Calculated properties

## reaction Ir(C2H4)2(Cp)* + O* → Ir(cyclo[CCHCHCHCH])(C2H4)2* + OH* on Ir(111) precovered with 7.4 O per nm², lateral cell area: 1.61 nm²
RPBE//rev-vdW-DF2 results
remark: the clean surface was searched harder than the layer; the clean surface's cell may differ in width
energy of the transition state less that on the clean surface, both relative to the gas: 0.81 eV

## the reaction Cu(dmap)2* → Cu(dmap)* + dmap* on Al-terminated θ-CuAl2(001) precovered with 5.5 C2H5 per nm², 1.83 nm² cell, dmap: 1-dimethylamino-2-propoxide
r²SCAN+rVV10//rev-vdW-DF2 results
remark: the same calculation in rev-vdW-DF2 missed its lab check on clean surfaces' barriers; the surface itself rearranges; the layer rearranges into a higher form than its reference, and a lower one may exist; the clean surface was searched harder than the layer; the clean surface's value is doubtful
energy of the transition state less that on the clean surface, both relative to the gas: 4.23 eV

## surface step Ru(acac)2(CO)2* → Ru(CH3C(O)CHC(CH2)O)(acac)(CO)2* + H* on a slab of Ru(10-15) carrying 5.9 preadsorbed Al atoms per nm², 1.69 nm² cell, acac: acetylacetonate
rev-vdW-DF2 results
remark: this method missed its lab check on clean surfaces' barriers; the clean surface was searched harder than the layer; the clean surface's value is doubtful; it binds differently on the clean surface
energy of the transition state less that on the clean surface, both relative to the gas: -0.85 eV

## dissociation of adsorbed Rh(CH2CHCH2)3 into adsorbed Rh(CH2CHCH2)2(CH2CHCH) and H on O-precovered Rh(111) (10.2 O atoms per nm²), lateral cell area: 1.57 nm²
rev-vdW-DF2 results
remark: this method missed its lab check on clean surfaces' barriers; the clean surface was searched harder than the layer; it binds differently on the clean surface
energy of the transition state less that on the clean surface, both relative to the gas: -0.01 eV

## reaction AlH3(N(CH3)3)* → AlH2(N(CH3)3)* + H* on Al-terminated Al3Ta(110) precovered with 7.2 Cl per nm², lateral cell area: 1.4 nm²
RPBE//rev-vdW-DF2 results
remark: the layer has a lower arrangement that the search missed; the surface itself rearranges; may include a further rebuilding of the surface; the clean surface's value is doubtful
energy of the transition state less that on the clean surface, both relative to the gas: 0.66 eV

## SiH3CH3* → SiH2CH3* + H* on Cl-precovered Co/Si-terminated CoSi(100) (8.5 Cl/nm²), lateral cell area: 1.17 nm²
optB88-vdW//rev-vdW-DF2 results
remark: the same calculation in rev-vdW-DF2 missed its lab check on clean surfaces' barriers; the surface itself rearranges; it binds differently on the clean surface
energy of the transition state less that on the clean surface, both relative to the gas: 1.71 eV

## the reaction MoOBr* → MoBr* + O* on Si-terminated Mo3Si(110) precovered with 8.9 O per nm², 1.35 nm² cell
optB88-vdW//rev-vdW-DF2 results
remark: the same calculation in rev-vdW-DF2 missed its lab check on clean surfaces' barriers; the layer has a lower arrangement that the search missed; the layer rearranges into a higher form than its reference, and a lower one may exist
energy of the transition state less that on the clean surface, both relative to the gas: 0.19 eV

## reaction Mo(CH2CHCH2)Cp(CO)2* + O* → MoCp(CO)2* + CH2CH(CH2)O* on Mo(321) precovered with 10.8 O per nm², lateral cell area: 1.67 nm²
r²SCAN+rVV10//rev-vdW-DF2 results
remark: the same calculation in rev-vdW-DF2 missed its lab check on clean surfaces' barriers; the barrier may be far too high, as the path may not begin at the reactant's lowest pose; the surface itself rearranges; the program warned about an electronic state; the layer rearranges into a higher form than its reference, and a lower one may exist; the path's real top is probably higher; the clean surface's value is doubtful; the clean surface was searched harder than the layer; only an estimate, as no saddle converged; it binds differently on the clean surface; the clean surface's cell may differ in width; further bonds break past the saddle
energy of the transition state less that on the clean surface, both relative to the gas: 8.70 eV

## reaction Al(C2H5)3* → Al(C2H5)2* + C2H5* on Al-terminated γ-TiAl(110) precovered with 2.9 CH3CH(CH3)O per nm², lateral cell area: 1.37 nm²
r²SCAN+rVV10//rev-vdW-DF2 results
remark: the same calculation in rev-vdW-DF2 missed its lab check on clean surfaces' barriers; the saddle has no imaginary mode on a rigid slab; the slab's lower magnetic state isn't used; it binds differently on the clean surface
energy of the transition state less that on the clean surface, both relative to the gas: 0.23 eV

## the reaction SiH4* → SiH3* + H* on Ni/Si-terminated NiSi(111) precovered with 6.9 Cl per nm², 1.16 nm² cell
rev-vdW-DF2 results
remark: this method missed its lab check on clean surfaces' barriers; it binds differently on the clean surface; the clean surface's value is doubtful
energy of the transition state less that on the clean surface, both relative to the gas: 0.17 eV

## reaction Ti(CH3)2Cp2* → Ti(CH3)Cp2* + CH3* on Si-terminated C54-TiSi2(111) precovered with 13.2 H per nm², lateral cell area: 1.82 nm²
r²SCAN+rVV10//rev-vdW-DF2 results
remark: the same calculation in rev-vdW-DF2 missed its lab check on clean surfaces' barriers; the layer has a lower arrangement that the search missed; the surface itself rearranges; counts from the reactant's rearranged layer; the top may be too high, as its layer is in a higher form than the reactant's; the search may have missed a lower arrangement of the layer; may include a further rebuilding of the surface; only an estimate, as no saddle converged
energy of the transition state less that on the clean surface, both relative to the gas: 0.93 eV

## reaction OH* → H* + O* on Ru/Si-terminated CsCl-type RuSi(110) precovered with 10.3 O per nm², lateral cell area: 0.97 nm²
optB88-vdW//rev-vdW-DF2 results
remark: the same calculation in rev-vdW-DF2 missed its lab check on clean surfaces' barriers; the layer has a lower arrangement that the search missed; the surface itself rearranges; counts from the reactant's rearranged layer; may include a further rebuilding of the surface; the barrier may be too low, as DFT didn't follow the whole path
energy of the transition state less that on the clean surface, both relative to the gas: -0.58 eV

## reaction Ni(iPr-amd)2* → Ni(iPr-amd)* + iPr-amd* on Al/Ni-terminated NiAl(110) precovered with 1.8 CH3CH(CH2)CH3 per nm², 1.64 nm² cell, iPr-amd: N,N'-diisopropylacetamidinate
rev-vdW-DF2 results
remark: this method missed its lab check on clean surfaces' barriers; the barrier may be far too high, as the path may not begin at the reactant's lowest pose; the surface itself rearranges; the layer rearranges into a higher form than its reference, and a lower one may exist; the clean surface was searched harder than the layer; it binds differently on the clean surface
energy of the transition state less that on the clean surface, both relative to the gas: 1.70 eV

## elementary step TaI5(ads) + H(ads) → TaI4(ads) + HI(ads) on Si-terminated TaSi2(10-12) at a precoverage of 13.8 H nm⁻², lateral cell area: 1.53 nm²
optB88-vdW//rev-vdW-DF2 results
remark: the same calculation in rev-vdW-DF2 missed its lab check on clean surfaces' barriers; the surface itself rearranges; the layer rearranges into a higher form than its reference, and a lower one may exist; the clean surface was searched harder than the layer; only an estimate, as no saddle converged; it binds differently on the clean surface; the clean surface's value is doubtful
energy of the transition state less that on the clean surface, both relative to the gas: 1.05 eV

## reaction SiHCl3* → SiHCl2* + Cl* on Si-terminated MnP-type RhSi(011) (axes b < a < c) precovered with 7.6 Cl per nm², lateral cell area: 1.58 nm²
optB88-vdW//rev-vdW-DF2 results
remark: the same calculation in rev-vdW-DF2 missed its lab check on clean surfaces' barriers; the layer rearranges into a higher form than its reference, and a lower one may exist; the clean surface's value is doubtful; it binds differently on the clean surface
energy of the transition state less that on the clean surface, both relative to the gas: 2.09 eV

## splitting of surface-bound AlCl3 into surface-bound AlCl2 and Cl on the Al/Rh-terminated (110) face of RhAl already carrying 3.0 CH2CHCH2 adsorbates per square nanometer, lateral cell area: 1.01 nm²
optB88-vdW//rev-vdW-DF2 results
remark: the same calculation in rev-vdW-DF2 missed its lab check on clean surfaces' barriers; the clean surface's value is doubtful
energy of the transition state less that on the clean surface, both relative to the gas: 0.31 eV

## reaction Ni(CH2CHCH2)* → Ni* + CH2CHCH2* on Si-terminated NiSi2(111) precovered with 15.6 Ni per nm², lateral cell area: 1.15 nm²
r²SCAN+rVV10//rev-vdW-DF2 results
remark: the same calculation in rev-vdW-DF2 missed its lab check on clean surfaces' barriers; the saddle has no imaginary mode on a rigid slab; DFT didn't follow the whole path; the clean surface's value is doubtful; it binds differently on the clean surface
energy of the transition state less that on the clean surface, both relative to the gas: 1.03 eV

## the reaction Si2H6* → SiH3SiH2* + H* on Si-terminated tetragonal MoSi2(112) precovered with 2.4 (CH3)3CN per nm², 1.65 nm² cell
RPBE//rev-vdW-DF2 results
remark: the clean surface's cell may differ in width; it binds differently on the clean surface
energy of the transition state less that on the clean surface, both relative to the gas: 0.85 eV

## reaction Co(tmeda)Cl2* → Co(CH3N(CH3)CH2CHN(CH3)CH3)Cl2* + H* on Si-terminated CoSi2(111) precovered with 6.1 Co per nm², 1.49 nm² cell, tmeda: tetramethylethylenediamine
rev-vdW-DF2 results
remark: this method missed its lab check on clean surfaces' barriers; the barrier may be too high, as the path starts above the reactants' lowest state; the clean surface was searched harder than the layer; the clean surface's value is doubtful
energy of the transition state less that on the clean surface, both relative to the gas: 0.25 eV

## elementary step SiH3N(CH3)2* → SiH2N(CH3)2* + H* on the Si termination of NbSi2(10-12) at 16.3 nm⁻² F precoverage, lateral cell area: 1.53 nm²
r²SCAN+rVV10//rev-vdW-DF2 results
remark: the same calculation in rev-vdW-DF2 missed its lab check on clean surfaces' barriers; the layer has a lower arrangement that the search missed; the surface itself rearranges; the layer rearranges into a higher form than its reference, and a lower one may exist; may include a further rebuilding of the surface; it binds differently on the clean surface
energy of the transition state less that on the clean surface, both relative to the gas: 2.03 eV

## the reaction Si2Cl6* → SiCl2SiCl3* + Cl* on Ni-terminated δ-Ni2Si(100) (axes b < a < c) precovered with 1.9 PF3 per nm², 1.05 nm² cell
r²SCAN+rVV10//rev-vdW-DF2 results
remark: the same calculation in rev-vdW-DF2 missed its lab check on clean surfaces' barriers; the clean surface's value is doubtful
energy of the transition state less that on the clean surface, both relative to the gas: -0.05 eV

## reaction Ti(N(CH3)2)2Cl2* + H* → Ti(N(CH3)2)Cl2* + HN(CH3)2* on Al-terminated Al3Ti(110) precovered with 17.1 H per nm², lateral cell area: 1.4 nm²
optB88-vdW//rev-vdW-DF2 results
remark: the same calculation in rev-vdW-DF2 missed its lab check on clean surfaces' barriers; the surface itself rearranges; the layer rearranges into a higher form than its reference, and a lower one may exist; the search may have missed a lower arrangement of the layer
energy of the transition state less that on the clean surface, both relative to the gas: 0.91 eV

## splitting of surface-bound SiH3N(CH3)2 into adsorbed SiH2N(CH3)2 and one hydrogen adatom on the silicon-terminated (112) face of tetragonal WSi2 precovered with 14.5 fluorine atoms per square nanometer, lateral cell area: 1.24 nm²
optB88-vdW//rev-vdW-DF2 results
remark: the same calculation in rev-vdW-DF2 missed its lab check on clean surfaces' barriers; the layer has a lower arrangement that the search missed; the surface itself rearranges; the layer rearranges into a higher form than its reference, and a lower one may exist; may include a further rebuilding of the surface; it binds differently on the clean surface
energy of the transition state less that on the clean surface, both relative to the gas: 1.09 eV

## AlCl3* → AlCl2* + Cl* on Al/Ir-terminated IrAl(110) with 7.8 Cl per nm² already adsorbed, lateral cell area: 1.02 nm²
optB88-vdW//rev-vdW-DF2 results
remark: the same calculation in rev-vdW-DF2 missed its lab check on clean surfaces' barriers; the layer rearranges into a higher form than its reference, and a lower one may exist; only an estimate, as no saddle converged; the clean surface's value is doubtful
energy of the transition state less that on the clean surface, both relative to the gas: 3.14 eV